With PET-OMat-S (machine-learned potential), we obtain for silicon replacing carbon (site 2 of 3) in monoclinic C$_3$N$_4$Zr$_7$ (Cm) (1 in 9) a substitution energy of 3.04 eV.
With hybrid DFT (HSE06), we obtain for rubidium replacing cesium in trigonal Br$_6$CaCsIn (P312) (1 in 6) a substitution energy of 0.18 eV.
With DFT (r2SCAN), we obtain for rhodium replacing cobalt in cubic CoHfRuSc (F$\bar{4}$3m) (1 in 8) (remark: doubtful: the cells may be in different spin or electronic states, so their differences needn't come from the stated change) a substitution energy of -2.40 eV.
With r2SCAN+rVV10, we obtain for gold replacing palladium (next to 1 In, 6 Pd and 7 Ti) in trigonal InPd$_3$Ti$_2$ (P$\bar{3}$m1) (1 in 18) a substitution energy of 0.34 eV.
With DFT (PBEsol), we obtain for tin replacing scandium (site 2 of 4) in rhombohedral O$_9$Sc$_4$Sr$_3$ (R3) (1 in 8) (remark: doubtful) a substitution energy of 6.17 eV.
With DFT (r2SCAN), we obtain for Fe substituting for Ge in chalcopyrite ZnGeAs2 (I-42d) (1 in 8) a substitution energy of 1.19 eV.
Calculations on tin replacing aluminum in tetragonal AlCuNiZn (P4mm) (1 in 8) with r2SCAN+SOC (remark: doubtful: it includes the strain energy of another functional's geometry) yield a substitution energy of 1.62 eV.
With DFT (r2SCAN), we obtain for gallium replacing antimony in tetragonal La$_2$Sb$_2$Y (P4/mbm) (1 in 16) a substitution energy of 1.36 eV.
Calculations on Cd substituting for Mg in Mg2Sc6CO (Fm-3m) (1 in 6) with DFT (PBEsol) yield a substitution energy of -0.94 eV.
With r2SCAN+SOC, we obtain for zinc replacing indium in cubic AgHfInPd (F$\bar{4}$3m) (1 in 8) (remark: doubtful) a substitution energy of 0.34 eV.
Calculations on Na substituting for K in Rb3KAg2Sb2 (Pm) (1 in 4) with DFT (PBEsol) yield a substitution energy of 0.27 eV.
With hybrid DFT (HSE06), we obtain for lead replacing copper in wurtzite-stannite Cu$_2$GeS$_4$Zn (1 in 8) (remark: doubtful: a missing or small moment may come from starting with too little spin, or none) a substitution energy of 2.43 eV.
Calculations on Mn substituting for Nb in Ta2NbSi2 (P4/mbm) (1 in 6) with DFT (PBEsol) yield a substitution energy of 0.77 eV.
With DFT (PBEsol), we obtain for iodine replacing selenium in tetragonal Al$_2$GeSe (I$\bar{4}$2d) (1 in 10) a substitution energy of 1.78 eV.
With PET-OMat-S (machine-learned potential), we obtain for Hf substituting for Ta in Ta2Mo9 (P-1) (1 in 6) a substitution energy of 0.17 eV.
Calculations on arsenic replacing sulfur in rhombohedral LiLuS$_2$ (R$\bar{3}$m) (1 in 14) with PBEsol+D3 (remark: doubtful: it includes the strain energy of another functional's geometry) yield a substitution energy of 3.53 eV.
Calculations on Ir substituting for Al in PdAl (P213) (1 in 16) with r2SCAN-L (remark: doubtful: it includes the strain energy of another functional's geometry) yield a substitution energy of 2.47 eV.
Calculations on magnesium replacing silver in tetragonal AgBa$_2$Ge$_3$Zn$_4$ (P$\bar{4}$m2) (1 in 4) with PET-OMat-S (machine-learned potential) yield a substitution energy of 0.01 eV.
Calculations on indium replacing silicon in tetragonal GaPd$_2$SiSr (P4/nmm) (1 in 8) with DFT (PBEsol) yield a substitution energy of 0.40 eV.
Calculations on Co substituting for Si (site 2 of 7) in Ge7Si7C2 (P1) (1 in 14) with DFT (LDA) (remark: doubtful: it includes the strain energy of another functional's geometry) yield a substitution energy of 0.64 eV.
Calculations on niobium replacing gallium in corundum-type Ga$_2$O$_3$ (1 in 16) with rev-vdW-DF2 (remark: doubtful: it includes the strain energy of another functional's geometry) yield a substitution energy of 0.79 eV.
Calculations on lead replacing bismuth in trigonal BiGeLiTe$_3$ (P3m1) (1 in 4) with DFT (PBEsol) yield a substitution energy of 0.07 eV.
With optPBE-vdW, we obtain for scandium replacing titanium in tetragonal Mg$_2$Pd$_9$Ti (P4/mmm) (1 in 4) a substitution energy of -0.67 eV.
Calculations on nickel replacing chromium in tetragonal CrZnZr$_2$ (P4/mmm) (1 in 8) with hybrid DFT (HSE06) (remark: doubtful) yield a substitution energy of -8.19 eV.